optB88-vdW run on lutetium monosilicide (Cmcm, no. 63) (remark: doubtful: it includes the strain energy of another functional's geometry) finished: formation energy = -0.76 eV/atom
BLYP run on CrMn3O6 (R3) finished: formation energy = -1.93 eV/atom
PW91 run on CuMo (R3̄m, no. 166) finished: formation energy = 0.33 eV/atom
optB88-vdW run on Pt₂NbSi₃ (Pmc2₁, no. 26) (remark: doubtful: it includes the strain energy of another functional's geometry) finished: formation energy = -0.55 eV/atom
PBE run on CsCl-type RuAl finished: formation energy = -0.65 eV/atom; vs lab value: formation enthalpy -120 kJ/mol, or -0.64 eV/atom
PBE+D3(BJ) run on AlBNP (P6̄m2, no. 187) finished: formation energy = -0.45 eV/atom
PBE run on AlGaN₂ (P3m1, no. 156) (remark: doubtful: it includes the strain energy of another functional's geometry) finished: formation energy = -0.84 eV/atom
PBE run on Ga₂SiO₅ (Pnma, no. 62) finished: formation energy = -2.16 eV/atom
LDA run on SnCo₂Au (P6̄m2, no. 187), ferromagnetic (remark: doubtful: it includes the strain energy of another functional's geometry) finished: formation energy = 0.29 eV/atom
PBE run on LiZn (R-3m) finished: formation energy = -0.09 eV/atom
PBEsol run on Nb4As3P (C2) finished: formation energy = -0.84 eV/atom
RPBE run on MnGeO₄ (Cmmm, no. 65) (remark: not the ground state; doubtful: it includes the strain energy of another functional's geometry) finished: formation energy = -1.36 eV/atom
PBE+U run on MnNa₂P₂O₈ (P4bm, no. 100) finished: formation energy = -2.35 eV/atom
PBE+D3(BJ) run on In₂S₂Se (P3̄m1, no. 164) finished: formation energy = -0.36 eV/atom
PBEsol run on SnGeSi₁₂ (R3m, no. 160) finished: formation energy = 0.05 eV/atom
PW91 run on Mo₂KS₆ (Fd3̄m, no. 227) (remark: doubtful: it includes the strain energy of another functional's geometry) finished: formation energy = -0.39 eV/atom
PBEsol run on WZrLi₂O₆ (R3, no. 146) finished: formation energy = -2.64 eV/atom
PET-OMat-S+D3(BJ) (machine-learned potential) run on SnPtS2Se2 (Pm) finished: formation energy = -0.45 eV/atom
MACE-MPA-0 (machine-learned potential) run on ZnMg₄O₅ (I4/mmm, no. 139) finished: formation energy = -2.55 eV/atom
PBE run on monogermane (Cmcm, no. 63) (remark: doubtful: it includes the strain energy of another functional's geometry) finished: formation energy = 0.33 eV/atom
PBEsol run on Be3La2P4 (P-6m2) finished: formation energy = -0.64 eV/atom
MACE-MPA-0 (machine-learned potential) run on Cu₂Ru₃ (P3̄m1, no. 164) finished: formation energy = 0.76 eV/atom
RPBE run on HgCu₂SiO₄ (P3̄m1, no. 164) (remark: doubtful: it includes the strain energy of another functional's geometry) finished: formation energy = -0.45 eV/atom
SevenNet-0 (machine-learned potential) run on Al₂GaInN₄ (P4̄2m, no. 111) finished: formation energy = -0.78 eV/atom